According to r²SCAN+SOC, tetragonal WFe5 [P4/mmm] has a magnetocrystalline anisotropy constant of -2.73 MJ/m³ and a magnetic anisotropy energy (MAE) of -0.25 meV per magnetic atom.
At the r2SCAN level, monoclinic Zn2Si2SbAs3 [C2] shows a square root of the per-axis mean-square displacement (MSD) of Zn at 0 K of 0.047 Å, a square root of the per-axis mean-square displacement (MSD) of Si at 0 K of 0.049 Å, a square root of the per-axis mean-square displacement (MSD) of Sb at 0 K of 0.037 Å and a square root of the per-axis mean-square displacement (MSD) of As at 0 K of 0.041 Å.
At the r²SCAN+rVV10 level, triclinic Se2F [P1] shows a square root of the per-axis mean-square displacement (MSD) of Se at 0 K of 0.050 Å and a square root of the per-axis mean-square displacement (MSD) of F at 0 K of 0.080 Å.
According to r²SCAN shifted to the HSE06 gap, monoclinic Ca3PuN4 [C2/m] has a static refractive index n(0) of 2.65, a high-frequency dielectric constant of 7.04, a refractive index n (λ = 589 nm) of 2.93, an optical anisotropy Δn in the long-wavelength limit of 0.096, a birefringence at a wavelength of 589 nm of 0.462 and a photon energy at which the direct absorption coefficient reaches 1 μm⁻¹ of 1.86 eV.